Simulation summary

Compound & Symmetry & Case & Method & γ$_{surf}$ [J/m²] \\
\hline
orthorhombic Mg$_3$NP & #62 & (1 0 0) surface, 8.9-Å-thick slab & PBE & 1.04 \\
hexagonal CoFe & #187 & (11$\bar{2}$0) surface, 7.4-Å-thick slab & MACE-MPA-0 (machine-learned potential) & 2.34 \\
cubic Ag$_3$Ti & #221 & (1 1 1) surface, 4.7-Å-thick slab & PBEsol & 1.06 \\
hexagonal HfMoN$_2$ & #187 & (11$\bar{2}$0) surface, 8.9-Å-thick slab & PET-OMat-S (machine-learned potential) & 1.81 \\